amorphous SiO2 with 4.1×10¹⁴ OH/cm², reaction EtOH → OEt* + H* (by O-H scission, opening one of the surface's Si-O bonds; EtOH = ethanol), 1.45 nm² cell, gas at 10 Pa
functional: transition-state theory on optB88-vdW//r2SCAN+rVV10
remark: r2SCAN+rVV10 missed its lab check on sticking probabilities; a lower path may exist; one patch of a glass that a learned potential made; the product can fall back, so it assumes a further step that takes 1 s; the slab has a lower form; with estimated vibrations
log10 of the net turnover frequency in s⁻¹ at 150 °C, neglecting competing reactions: -3.9
log10 of the net turnover frequency in s⁻¹ at 250 °C, neglecting competing reactions: -4.7
log10 of the net turnover frequency in s⁻¹ at 350 °C, neglecting competing reactions: -6.0
log10 of the net turnover frequency in s⁻¹ at 450 °C, neglecting competing reactions: -7.0